| compound | symmetry | system | functional | minimum Mn–Mn separation [Å] |
|---|---|---|---|---|
| Mg$_{4}$MnNi$_{7}$ | P2/m | long dopant–dopant distance | r²SCAN | 4.793 |
| W$_{4}$Ir$_{4}$MnCo$_{7}$ | Pm | intermediate pair | r²SCAN | 4.256 |
| MnRu$_{7}$Si$_{4}$ | Cc | long dopant–dopant distance | GGA-PBEsol | 4.295 |